First-principles data

HfCoSi [Pnma], (001) surface, 3.5 Å film | DFT-r2SCAN | electronic density of states near the Fermi level (within about 0.2 eV) 0.797 states/eV per atom
MoNi2 (0 0 1) surface [I4/mmm], 5.4 Å film | DFT (LDA) | electronic density of states near the Fermi level (within about 0.2 eV) 1.018 states/eV per atom
Hf3In2PdPt2Zn (0 1 0) surface [Amm2], 19.3 Å film | r2SCAN+SOC | electronic density of states near the Fermi level (within about 0.2 eV) 0.481 states/eV per atom
V5Al2 [C2/m], (100) surface, 13.7 Å film | DFT (LDA) | electronic density of states near the Fermi level (within about 0.2 eV) 1.084 states/eV per atom
Mo2ReSSe5 [Cm], sheet, 2 layers | HSE06+D3(BJ) | electronic density of states near the Fermi level (within about 0.2 eV) 0.432 states/eV per atom
CuH2Ti2 (1 0 0) surface [I4/mmm], 7.8 Å film | DFT-r2SCAN | electronic density of states near the Fermi level (within about 0.2 eV) 0.614 states/eV per atom
AgAu2Ca4Pd (11-20) surface [R-3m], 12.6 Å film | DFT-HSE06 | electronic density of states near the Fermi level (within about 0.2 eV) 0.461 states/eV per atom
CaZn3Ge2 [C2/m], (100) surface, 14.4 Å film | DFT-HSE06 | electronic density of states near the Fermi level (within about 0.2 eV) 0.272 states/eV per atom
CoTi (0 0 1) surface [Cmcm], 7.9 Å film | DFT (LDA) | electronic density of states near the Fermi level (within about 0.2 eV) 0.911 states/eV per atom
Hf3Si2 (1 0 0) surface [P4/mbm], 17.4 Å film | DFT-r2SCAN | electronic density of states near the Fermi level (within about 0.2 eV) 0.698 states/eV per atom
AlAuTa2, (110) slab, about 8 Å thick, with Ga for the outermost Al | DFT-HSE06 | electronic density of states near the Fermi level (within about 0.2 eV) 0.497 states/eV per atom
BaSrPtSi [R3m], (11-20) surface, 4.3 Å film | DFT-HSE06 | electronic density of states near the Fermi level (within about 0.2 eV) 0.640 states/eV per atom
La6InSn2 [P-62m], (10-10) surface, 15.0 Å film | DFT (LDA) | electronic density of states near the Fermi level (within about 0.2 eV) 1.540 states/eV per atom
TiWCr2N2 [P4mm], (110) surface, 4.1 Å film | DFT-PBEsol | electronic density of states near the Fermi level (within about 0.2 eV) 0.687 states/eV per atom
fcc Ag (3 1 1) surface, 15.9 Å film | DFT-HSE06 | electronic density of states near the Fermi level (within about 0.2 eV) 0.239 states/eV per atom
Ge2LaNi (0 0 1) surface [Cmcm], 4.2 Å film | DFT (LDA) | electronic density of states near the Fermi level (within about 0.2 eV) 0.899 states/eV per atom
La6S2SbTe3 (0 1 0) surface [C2/m], 13.0 Å film | r2SCAN+SOC | electronic density of states near the Fermi level (within about 0.2 eV) 0.531 states/eV per atom
MoNb (1 0 0) surface [P4/nmm], 9.0 Å film | HSEsol (remark: doubtful) | electronic density of states near the Fermi level (within about 0.2 eV) 0.719 states/eV per atom
Ag2Al (0 1 0) surface [Cm], 4.4 Å film | DFT-HSE06 | electronic density of states near the Fermi level (within about 0.2 eV) 0.335 states/eV per atom
FeGaPt3 (0 1 0) surface [C2/c], 14.5 Å film | DFT-PBEsol | electronic density of states near the Fermi level (within about 0.2 eV) 0.737 states/eV per atom | spin polarization P close to the Fermi level -42.30 % | largest single-site spin moment (m_max) 3.116 μB
CoNi2Pt2Si4 [P3m1] | DFT-PBEsol | electronic density of states near the Fermi level (within about 0.2 eV) 0.476 states/eV per atom | Hill shear modulus 23.70 GPa | polycrystalline Young's modulus (Hill) 67.63 GPa | elastic tensor component C11 235.3 GPa | elastic tensor component C12 136.0 GPa | elastic tensor component C13 99.87 GPa
CoSiZr [P4/nmm] | DFT-PBEsol | electronic density of states near the Fermi level (within about 0.2 eV) 0.841 states/eV per atom | Hill shear modulus 101.9 GPa | polycrystalline Young's modulus (Hill) 256.2 GPa | elastic tensor component C11 276.5 GPa | elastic tensor component C12 147.9 GPa | elastic tensor component C13 111.6 GPa
C14 Be2Re (10-10) surface, 7.5 Å film | DFT-r2SCAN | electronic density of states near the Fermi level (within about 0.2 eV) 0.483 states/eV per atom
TiNi5Cu2 [I4/mmm], (100) surface, 7.2 Å film | v2-sregTM | electronic density of states near the Fermi level (within about 0.2 eV) 0.763 states/eV per atom
AuPd6Zn2, (010) slab, about 11 Å thick ({001} on the underlying tetragonal axes) | DFT-PBEsol (remark: doubtful) | electronic density of states near the Fermi level (within about 0.2 eV) 0.614 states/eV per atom
ZrNb2C2, (100) film, about 10 Å thick (on the ordered crystal's own axes), with Si for the outermost C | DFT-r2SCAN | electronic density of states near the Fermi level (within about 0.2 eV) 0.574 states/eV per atom
Sc8Ta [I4/mmm] | DFT-HSE06 | electronic density of states near the Fermi level (within about 0.2 eV) 0.859 states/eV per atom
Ca3Mg4 (0001) surface [P63/m], 10.9 Å film | DFT-PBEsol (remark: doubtful) | electronic density of states near the Fermi level (within about 0.2 eV) 0.923 states/eV per atom
GeRhRuTa (1 0 0) surface [I-4m2], 4.0 Å film | DFT-PBEsol | electronic density of states near the Fermi level (within about 0.2 eV) 0.657 states/eV per atom
Ag2AuGaLa4 [R-3m] | DFT (LDA) | electronic density of states near the Fermi level (within about 0.2 eV) 0.981 states/eV per atom
GaPtZr4 (1 0 1) surface [P4/mcc], 4.2 Å film | DFT-r2SCAN | electronic density of states near the Fermi level (within about 0.2 eV) 1.054 states/eV per atom
AlAuScZn, (110) slab, about 9 Å thick, with Li for the outermost Zn | WC | electronic density of states near the Fermi level (within about 0.2 eV) 0.589 states/eV per atom